Relaxed structures from a DFT study of these cases:
- the reaction Sn* + THF(g) → Sn(THF)* at a top Sn atom (originally bonded to 5 O and 1 F) on fluorinated rutile SnO2(110), with 9.3 F per nm²
- the reaction Sn(THF)* + 4 F* → Sn vacancy + SnF4(THF)(g) at a top Sn atom (originally bonded to 5 O and 1 F) on fluorinated rutile SnO2(110), with 9.3 F per nm²
- the reaction Sn* + 4 F* → Sn vacancy + SnF4(g) at a top Sn atom (originally bonded to 5 O and 1 F) on fluorinated rutile SnO2(110), with 9.3 F per nm²
- the reaction Sn* + 4 F* + THF(g) → Sn vacancy + SnF4(THF)(g) at a top Sn atom (originally bonded to 5 O and 1 F) on fluorinated rutile SnO2(110), with 9.3 F per nm²
- a top Sn atom (originally bonded to 5 O and 1 F) carrying 1 THF on fluorinated rutile SnO2(110), with 9.3 F per nm²

They can include metastable forms and reference structures, such as a clean host or a free molecule. Learned potentials proposed many of the starting structures, and made any amorphous part.

A slab (C4F24H8O85Sn48), relaxed in r2SCAN+rVV10 with the first 78 atoms held:
169
Lattice="11.7086 0 0 4.0184 10.9974 0 0 0 35" pbc="T T F"
F 2.622 1.834 6.001
F 5.241 3.667 6.001
F 7.865 5.499 6.001
F 10.487 7.33 6.001
F 13.108 9.16 6
F 4.019 10.996 6
F 7.162 0.92 6.77
F 9.783 2.751 6.77
F 12.404 4.586 6.769
F 3.317 6.419 6.77
F 5.939 8.251 6.77
F 8.559 10.085 6.769
Sn 11.705 0.003 7.896
Sn 2.618 1.837 7.897
Sn 5.239 3.67 7.898
Sn 7.86 5.502 7.898
Sn 10.481 7.336 7.897
Sn 13.102 9.168 7.897
O 9.626 0.187 8.003
O 4.697 1.655 8.011
O 12.247 2.02 8.004
O 7.318 3.487 8.01
O 3.159 3.853 8.006
O 9.939 5.321 8.011
O 5.781 5.686 8.006
O 12.56 7.154 8.012
O 8.402 7.519 8.005
O 3.473 8.987 8.01
O 11.023 9.352 8.005
O 6.094 10.82 8.011
Sn 5.851 0.004 8.1
Sn 8.472 1.837 8.101
Sn 11.093 3.67 8.098
Sn 13.714 5.503 8.1
Sn 4.627 7.336 8.1
Sn 7.248 9.169 8.099
O 7.161 0.921 9.353
O 9.782 2.755 9.352
O 12.402 4.587 9.352
O 3.316 6.42 9.352
O 5.937 8.254 9.352
O 8.558 10.087 9.352
O 11.704 0.006 9.982
O 2.617 1.838 9.983
O 5.239 3.671 9.983
O 7.86 5.503 9.983
O 10.481 7.336 9.983
O 13.102 9.17 9.983
Sn 1.308 0.92 11.277
Sn 3.929 2.753 11.277
Sn 6.55 4.586 11.278
Sn 9.171 6.419 11.278
Sn 11.792 8.252 11.277
Sn 14.413 10.085 11.277
O 9.217 0.772 11.363
Sn 7.162 0.921 11.416
O 5.106 1.071 11.364
O 11.839 2.604 11.364
Sn 9.783 2.753 11.415
O 7.727 2.903 11.363
O 2.751 4.437 11.364
Sn 12.404 4.586 11.414
O 10.348 4.736 11.364
O 5.373 6.27 11.362
Sn 3.317 6.42 11.415
O 12.969 6.569 11.362
O 7.994 8.103 11.363
Sn 5.938 8.252 11.415
O 3.882 8.402 11.363
O 10.614 9.936 11.362
Sn 8.559 10.085 11.415
O 6.503 10.235 11.362
O 11.706 0.004 12.594
O 2.618 1.837 12.595
O 5.239 3.671 12.595
O 7.86 5.504 12.595
O 10.482 7.336 12.595
O 13.102 9.169 12.594
O 7.146 0.933 13.472
O 9.78 2.735 13.463
O 12.407 4.585 13.457
O 3.328 6.41 13.456
O 5.942 8.236 13.454
O 8.553 10.079 13.451
O 11.056 9.315 14.5
Sn 11.686 0.024 14.626
Sn 2.633 1.819 14.63
Sn 5.243 3.674 14.623
O 9.908 5.34 14.634
Sn 7.864 5.516 14.625
Sn 13.096 9.173 14.621
O 6.025 10.857 14.627
O 9.64 0.159 14.698
O 4.692 1.705 14.659
O 12.276 1.997 14.699
O 7.298 3.526 14.699
O 3.186 3.814 14.706
O 5.81 5.656 14.702
O 12.564 7.19 14.668
Sn 10.507 7.325 14.652
O 3.442 9.028 14.707
Sn 8.454 1.834 14.79
Sn 11.09 3.666 14.77
Sn 2.009 5.497 14.775
Sn 4.621 7.34 14.777
O 8.449 7.509 14.767
Sn 7.227 9.192 14.76
Sn 9.86 10.98 14.798
O 8.295 10.383 16.027
O 7.172 0.874 16.123
O 9.784 2.743 16.09
O 12.406 4.575 16.074
O 3.315 6.42 16.073
O 5.939 8.257 16.06
O 11.7 0.025 16.701
O 2.629 1.83 16.698
O 5.269 3.645 16.695
O 7.891 5.456 16.687
O 10.702 6.982 16.702
O 13.051 9.219 16.701
F 10.168 9.254 16.755
Sn 3.935 2.757 17.919
Sn 6.562 4.589 17.935
Sn 9.208 6.384 17.907
Sn 14.434 10.06 17.928
Sn 1.335 0.898 17.956
O 2.791 4.414 18.043
O 5.413 6.234 18.024
O 8.06 8.058 17.986
Sn 11.727 8.329 17.956
O 3.903 8.431 18.023
O 5.14 1.107 18.117
O 11.904 2.565 18.081
O 7.726 2.928 18.109
O 12.96 6.647 18.109
Sn 5.978 8.251 18.14
Sn 8.653 10.056 18.089
O 6.506 10.256 18.075
O 9.258 0.731 18.153
Sn 7.2 0.941 18.243
Sn 9.836 2.734 18.174
Sn 12.417 4.627 18.151
O 10.332 4.72 18.15
Sn 3.32 6.439 18.161
O 10.846 10.032 18.79
F 2.671 1.833 19.284
F 5.246 3.673 19.275
F 7.871 5.511 19.265
F 10.433 7.357 19.274
F 13.264 9.085 19.289
F 4.026 10.983 19.285
F 5.995 8.187 20.044
F 8.44 10.08 20.004
F 9.778 2.668 20.09
F 12.452 4.566 20.057
F 3.408 6.397 20.063
O 7.16 1.297 20.391
H 5.086 1.199 20.556
H 12.78 10.982 20.568
C 8.089 0.517 21.231
C 5.916 1.507 21.182
H 5.869 2.57 21.404
H 10.809 9.827 21.442
H 8.653 1.242 21.819
C 11.194 10.646 22.052
C 6.054 0.623 22.415
H 5.116 0.113 22.626
H 11.697 10.237 22.928
H 6.334 1.221 23.284

A slab (C4F24H8O85Sn48), relaxed in r2SCAN+rVV10 with the first 78 atoms held:
169
Lattice="11.7086 0 0 4.0184 10.9974 0 0 0 35" pbc="T T F"
F 2.622 1.834 6.001
F 5.241 3.667 6.001
F 7.865 5.499 6.001
F 10.487 7.33 6.001
F 13.108 9.16 6
F 4.019 10.996 6
F 7.162 0.92 6.77
F 9.783 2.751 6.77
F 12.404 4.586 6.769
F 3.317 6.419 6.77
F 5.939 8.251 6.77
F 8.559 10.085 6.769
Sn 11.705 0.003 7.896
Sn 2.618 1.837 7.897
Sn 5.239 3.67 7.898
Sn 7.86 5.502 7.898
Sn 10.481 7.336 7.897
Sn 13.102 9.168 7.897
O 9.626 0.187 8.003
O 4.697 1.655 8.011
O 12.247 2.02 8.004
O 7.318 3.487 8.01
O 3.159 3.853 8.006
O 9.939 5.321 8.011
O 5.781 5.686 8.006
O 12.56 7.154 8.012
O 8.402 7.519 8.005
O 3.473 8.987 8.01
O 11.023 9.352 8.005
O 6.094 10.82 8.011
Sn 5.851 0.004 8.1
Sn 8.472 1.837 8.101
Sn 11.093 3.67 8.098
Sn 13.714 5.503 8.1
Sn 4.627 7.336 8.1
Sn 7.248 9.169 8.099
O 7.161 0.921 9.353
O 9.782 2.755 9.352
O 12.402 4.587 9.352
O 3.316 6.42 9.352
O 5.937 8.254 9.352
O 8.558 10.087 9.352
O 11.704 0.006 9.982
O 2.617 1.838 9.983
O 5.239 3.671 9.983
O 7.86 5.503 9.983
O 10.481 7.336 9.983
O 13.102 9.17 9.983
Sn 1.308 0.92 11.277
Sn 3.929 2.753 11.277
Sn 6.55 4.586 11.278
Sn 9.171 6.419 11.278
Sn 11.792 8.252 11.277
Sn 14.413 10.085 11.277
O 9.217 0.772 11.363
Sn 7.162 0.921 11.416
O 5.106 1.071 11.364
O 11.839 2.604 11.364
Sn 9.783 2.753 11.415
O 7.727 2.903 11.363
O 2.751 4.437 11.364
Sn 12.404 4.586 11.414
O 10.348 4.736 11.364
O 5.373 6.27 11.362
Sn 3.317 6.42 11.415
O 12.969 6.569 11.362
O 7.994 8.103 11.363
Sn 5.938 8.252 11.415
O 3.882 8.402 11.363
O 10.614 9.936 11.362
Sn 8.559 10.085 11.415
O 6.503 10.235 11.362
O 11.706 0.004 12.594
O 2.618 1.837 12.595
O 5.239 3.671 12.595
O 7.86 5.504 12.595
O 10.482 7.336 12.595
O 13.102 9.169 12.594
O 7.163 0.927 13.453
O 9.798 2.746 13.456
O 12.407 4.578 13.457
O 3.317 6.42 13.456
O 5.959 8.256 13.464
O 8.545 10.111 13.479
O 11.04 9.304 14.446
Sn 11.689 0.011 14.624
Sn 2.614 1.836 14.625
O 7.307 3.57 14.628
Sn 5.25 3.652 14.627
Sn 7.847 5.534 14.627
Sn 10.477 7.344 14.62
O 3.461 9.03 14.641
Sn 13.095 9.149 14.643
O 4.653 1.679 14.667
O 12.263 1.989 14.698
O 3.184 3.818 14.705
O 9.909 5.363 14.703
O 5.792 5.654 14.702
O 12.523 7.166 14.676
O 8.423 7.5 14.702
O 6.06 10.857 14.706
O 9.615 0.147 14.766
Sn 8.454 1.87 14.75
Sn 11.09 3.68 14.777
Sn 13.717 5.501 14.776
Sn 4.634 7.345 14.767
Sn 7.26 9.193 14.807
Sn 9.895 10.996 14.811
O 6.983 1.284 16.032
O 9.766 2.757 16.071
O 12.395 4.589 16.076
O 3.324 6.419 16.067
O 5.949 8.246 16.086
O 8.601 10.076 16.147
O 0.005 0.007 16.69
O 2.622 1.814 16.701
O 5.242 3.662 16.691
O 7.866 5.501 16.706
O 10.451 7.397 16.701
O 13.355 8.86 16.691
F 11.373 10.094 16.672
Sn 3.918 2.761 17.918
Sn 6.554 4.57 17.936
Sn 11.748 8.35 17.931
Sn 14.446 10.035 17.89
O 9.205 0.682 18.045
Sn 1.304 0.916 17.955
O 2.753 4.403 18.035
Sn 9.183 6.412 17.954
Sn 7.144 0.813 18.076
O 5.097 1.097 18.134
O 11.845 2.559 18.051
Sn 9.762 2.727 18.139
O 7.679 2.89 18.146
O 10.303 4.737 18.06
O 5.388 6.211 18.055
Sn 3.279 6.431 18.141
O 12.897 6.611 18.094
O 8.028 8.065 18.139
O 3.908 8.416 18.125
O 6.457 10.249 18.06
Sn 12.384 4.601 18.163
Sn 5.948 8.211 18.177
Sn 8.523 10.077 18.302
O 10.528 9.847 18.774
F 11.665 0.005 19.271
F 2.627 1.844 19.279
F 5.191 3.699 19.269
F 7.861 5.474 19.287
F 10.505 7.231 19.282
F 13.146 9.171 19.258
F 3.313 6.376 20.047
F 9.78 2.647 20.055
F 12.386 4.509 20.067
F 5.99 8.211 20.084
O 7.274 1.049 20.236
F 8.231 10.341 20.186
H 9.191 0.397 20.674
H 5.29 1.505 20.691
H 6.499 2.792 21.04
H 11.89 10.224 21.042
C 8.195 0.266 21.085
C 6.275 1.728 21.091
C 8.01 0.871 22.453
C 6.511 1.155 22.47
H 8.587 1.794 22.534
H 5.94 0.233 22.595
H 8.326 0.183 23.237
H 6.214 1.862 23.244

A slab (C4F24H8O85Sn48), relaxed in r2SCAN+rVV10 with the first 78 atoms held:
169
Lattice="11.7086 0 0 4.0184 10.9974 0 0 0 35" pbc="T T F"
F 2.622 1.834 6.001
F 5.241 3.667 6.001
F 7.865 5.499 6.001
F 10.487 7.33 6.001
F 13.108 9.16 6
F 4.019 10.996 6
F 7.162 0.92 6.77
F 9.783 2.751 6.77
F 12.404 4.586 6.769
F 3.317 6.419 6.77
F 5.939 8.251 6.77
F 8.559 10.085 6.769
Sn 11.705 0.003 7.896
Sn 2.618 1.837 7.897
Sn 5.239 3.67 7.898
Sn 7.86 5.502 7.898
Sn 10.481 7.336 7.897
Sn 13.102 9.168 7.897
O 9.626 0.187 8.003
O 4.697 1.655 8.011
O 12.247 2.02 8.004
O 7.318 3.487 8.01
O 3.159 3.853 8.006
O 9.939 5.321 8.011
O 5.781 5.686 8.006
O 12.56 7.154 8.012
O 8.402 7.519 8.005
O 3.473 8.987 8.01
O 11.023 9.352 8.005
O 6.094 10.82 8.011
Sn 5.851 0.004 8.1
Sn 8.472 1.837 8.101
Sn 11.093 3.67 8.098
Sn 13.714 5.503 8.1
Sn 4.627 7.336 8.1
Sn 7.248 9.169 8.099
O 7.161 0.921 9.353
O 9.782 2.755 9.352
O 12.402 4.587 9.352
O 3.316 6.42 9.352
O 5.937 8.254 9.352
O 8.558 10.087 9.352
O 11.704 0.006 9.982
O 2.617 1.838 9.983
O 5.239 3.671 9.983
O 7.86 5.503 9.983
O 10.481 7.336 9.983
O 13.102 9.17 9.983
Sn 1.308 0.92 11.277
Sn 3.929 2.753 11.277
Sn 6.55 4.586 11.278
Sn 9.171 6.419 11.278
Sn 11.792 8.252 11.277
Sn 14.413 10.085 11.277
O 9.217 0.772 11.363
Sn 7.162 0.921 11.416
O 5.106 1.071 11.364
O 11.839 2.604 11.364
Sn 9.783 2.753 11.415
O 7.727 2.903 11.363
O 2.751 4.437 11.364
Sn 12.404 4.586 11.414
O 10.348 4.736 11.364
O 5.373 6.27 11.362
Sn 3.317 6.42 11.415
O 12.969 6.569 11.362
O 7.994 8.103 11.363
Sn 5.938 8.252 11.415
O 3.882 8.402 11.363
O 10.614 9.936 11.362
Sn 8.559 10.085 11.415
O 6.503 10.235 11.362
O 11.706 0.004 12.594
O 2.618 1.837 12.595
O 5.239 3.671 12.595
O 7.86 5.504 12.595
O 10.482 7.336 12.595
O 13.102 9.169 12.594
O 7.155 0.922 13.453
O 9.763 2.775 13.479
O 12.393 4.568 13.464
O 3.317 6.42 13.456
O 5.945 8.246 13.458
O 8.561 10.068 13.456
O 9.666 0.155 14.445
Sn 11.699 0.011 14.62
O 4.623 1.694 14.627
Sn 2.593 1.861 14.627
Sn 5.253 3.654 14.627
Sn 7.863 5.506 14.626
O 12.524 7.18 14.642
Sn 10.481 7.354 14.625
Sn 13.124 9.169 14.643
Sn 5.827 0.033 14.75
O 12.258 1.994 14.702
O 7.311 3.537 14.667
O 3.186 3.832 14.702
O 9.916 5.366 14.707
O 5.806 5.651 14.705
O 8.426 7.493 14.698
O 3.474 9.026 14.677
O 6.065 10.863 14.703
Sn 8.469 1.811 14.812
Sn 11.066 3.668 14.806
Sn 13.704 5.5 14.766
Sn 4.628 7.333 14.776
Sn 7.24 9.175 14.777
O 11.065 9.349 14.766
O 6.88 1.214 16.032
O 9.777 2.712 16.146
O 12.407 4.574 16.086
O 3.314 6.413 16.067
O 5.938 8.262 16.076
O 8.562 10.102 16.071
F 8.809 0.12 16.671
O 11.658 0.055 16.701
O 2.618 1.832 16.705
O 5.246 3.665 16.692
O 7.88 5.491 16.701
O 10.476 7.33 16.69
O 13.305 8.83 16.692
Sn 3.943 2.744 17.936
Sn 6.546 4.599 17.918
Sn 11.828 8.205 17.892
Sn 14.337 10.162 17.933
Sn 1.31 0.908 17.953
O 5.404 6.257 18.036
Sn 9.177 6.421 17.955
O 10.703 9.918 18.046
Sn 7.269 0.901 18.076
O 5.134 1.111 18.145
O 11.863 2.56 18.138
O 7.705 2.921 18.133
O 2.802 4.402 18.056
O 10.351 4.784 18.059
Sn 3.319 6.459 18.141
O 12.947 6.55 18.124
O 8.034 8.081 18.051
O 3.867 8.484 18.094
Sn 8.59 10.096 18.139
O 6.518 10.277 18.058
Sn 12.439 4.563 18.176
Sn 5.931 8.276 18.163
Sn 9.803 2.784 18.301
O 9.331 0.822 18.776
F 2.646 1.826 19.287
F 5.229 3.724 19.269
F 7.851 5.497 19.279
F 10.494 7.374 19.271
F 13.085 9.129 19.26
F 4.108 10.944 19.282
F 3.358 6.409 20.047
F 12.425 4.525 20.083
F 6.017 8.244 20.067
F 8.657 10.052 20.055
O 7.001 0.864 20.237
F 9.658 3.151 20.185
H 7.278 2.883 20.685
H 10.951 9.839 20.68
H 5.65 2.207 21.049
H 12.516 10.658 21.037
C 6.725 2.041 21.092
C 11.43 10.725 21.087
C 6.92 0.119 22.457
C 7.189 1.621 22.467
H 9.871 10.907 22.545
H 8.255 1.825 22.582
H 6.642 2.153 23.245
H 11.475 10.578 23.238

A slab (C4F24H8O85Sn48), relaxed in r2SCAN+rVV10 with the first 78 atoms held:
169
Lattice="11.7086 0 0 4.0184 10.9974 0 0 0 35" pbc="T T F"
F 2.622 1.834 6.001
F 5.241 3.667 6.001
F 7.865 5.499 6.001
F 10.487 7.33 6.001
F 13.108 9.16 6
F 4.019 10.996 6
F 7.162 0.92 6.77
F 9.783 2.751 6.77
F 12.404 4.586 6.769
F 3.317 6.419 6.77
F 5.939 8.251 6.77
F 8.559 10.085 6.769
Sn 11.705 0.003 7.896
Sn 2.618 1.837 7.897
Sn 5.239 3.67 7.898
Sn 7.86 5.502 7.898
Sn 10.481 7.336 7.897
Sn 13.102 9.168 7.897
O 9.626 0.187 8.003
O 4.697 1.655 8.011
O 12.247 2.02 8.004
O 7.318 3.487 8.01
O 3.159 3.853 8.006
O 9.939 5.321 8.011
O 5.781 5.686 8.006
O 12.56 7.154 8.012
O 8.402 7.519 8.005
O 3.473 8.987 8.01
O 11.023 9.352 8.005
O 6.094 10.82 8.011
Sn 5.851 0.004 8.1
Sn 8.472 1.837 8.101
Sn 11.093 3.67 8.098
Sn 13.714 5.503 8.1
Sn 4.627 7.336 8.1
Sn 7.248 9.169 8.099
O 7.161 0.921 9.353
O 9.782 2.755 9.352
O 12.402 4.587 9.352
O 3.316 6.42 9.352
O 5.937 8.254 9.352
O 8.558 10.087 9.352
O 11.704 0.006 9.982
O 2.617 1.838 9.983
O 5.239 3.671 9.983
O 7.86 5.503 9.983
O 10.481 7.336 9.983
O 13.102 9.17 9.983
Sn 1.308 0.92 11.277
Sn 3.929 2.753 11.277
Sn 6.55 4.586 11.278
Sn 9.171 6.419 11.278
Sn 11.792 8.252 11.277
Sn 14.413 10.085 11.277
O 9.217 0.772 11.363
Sn 7.162 0.921 11.416
O 5.106 1.071 11.364
O 11.839 2.604 11.364
Sn 9.783 2.753 11.415
O 7.727 2.903 11.363
O 2.751 4.437 11.364
Sn 12.404 4.586 11.414
O 10.348 4.736 11.364
O 5.373 6.27 11.362
Sn 3.317 6.42 11.415
O 12.969 6.569 11.362
O 7.994 8.103 11.363
Sn 5.938 8.252 11.415
O 3.882 8.402 11.363
O 10.614 9.936 11.362
Sn 8.559 10.085 11.415
O 6.503 10.235 11.362
O 11.706 0.004 12.594
O 2.618 1.837 12.595
O 5.239 3.671 12.595
O 7.86 5.504 12.595
O 10.482 7.336 12.595
O 13.102 9.169 12.594
O 7.146 0.931 13.474
O 9.78 2.732 13.463
O 12.408 4.583 13.456
O 3.329 6.409 13.456
O 5.946 8.235 13.455
O 8.555 10.079 13.453
O 11.056 9.314 14.505
Sn 11.689 0.022 14.626
Sn 2.633 1.818 14.63
Sn 5.242 3.673 14.622
O 9.908 5.338 14.628
Sn 7.865 5.515 14.623
Sn 13.097 9.173 14.619
O 6.028 10.856 14.626
O 9.641 0.158 14.699
O 4.691 1.704 14.656
O 12.275 1.996 14.699
O 7.298 3.524 14.697
O 3.186 3.814 14.705
O 5.811 5.655 14.705
O 12.565 7.189 14.665
Sn 10.507 7.324 14.652
O 3.443 9.027 14.704
Sn 8.454 1.832 14.789
Sn 11.089 3.665 14.768
Sn 2.009 5.496 14.774
Sn 4.623 7.34 14.776
O 8.45 7.507 14.77
Sn 7.231 9.193 14.765
Sn 9.86 10.981 14.803
O 8.3 10.384 16.037
O 7.173 0.878 16.129
O 9.777 2.746 16.091
O 12.404 4.574 16.072
O 3.315 6.422 16.07
O 5.94 8.26 16.06
O 11.705 0.02 16.7
O 2.63 1.824 16.698
O 5.271 3.635 16.692
O 7.897 5.449 16.686
O 10.706 6.967 16.699
O 13.053 9.217 16.697
F 10.162 9.233 16.762
Sn 3.932 2.751 17.922
Sn 6.557 4.591 17.923
Sn 9.209 6.383 17.907
Sn 11.727 8.325 17.947
Sn 14.437 10.056 17.925
Sn 1.337 0.895 17.958
O 2.787 4.411 18.031
O 5.414 6.236 18.011
O 8.062 8.056 17.991
O 3.905 8.428 18.023
O 9.266 0.729 18.148
O 5.147 1.115 18.139
O 11.904 2.562 18.075
O 7.722 2.93 18.149
Sn 12.417 4.625 18.148
O 12.961 6.643 18.107
Sn 5.981 8.251 18.141
Sn 8.658 10.062 18.11
O 6.508 10.254 18.083
Sn 9.841 2.727 18.171
O 10.329 4.715 18.158
Sn 3.321 6.435 18.156
Sn 7.206 0.94 18.252
O 10.852 10.034 18.782
F 2.659 1.839 19.283
F 5.217 3.708 19.263
F 7.865 5.506 19.265
F 10.438 7.356 19.27
F 13.27 9.068 19.278
F 4.025 10.981 19.285
F 5.989 8.169 20.043
F 8.455 10.082 20.018
F 9.796 2.661 20.095
F 12.449 4.558 20.055
F 3.411 6.38 20.059
O 7.237 1.204 20.402
H 12.616 10.651 20.667
H 7.613 3.203 20.817
H 5.923 2.658 21.092
C 6.973 2.415 21.21
C 7.849 0.165 21.26
H 11.069 10.471 21.531
H 9.363 1.388 22.158
C 8.404 0.943 22.426
C 7.345 2.024 22.627
H 6.477 1.618 23.15
H 7.715 2.884 23.182
H 8.532 0.308 23.302
